First-principles data

LaYScAlO6 (I-4) by LAK (remark: doubtful: it includes the strain energy of another functional's geometry) => energy of mixing ΔE_mix (reference states: LaYAl2O6 and LaYSc2O6, both in space group I-42m) -1.240 meV atom⁻¹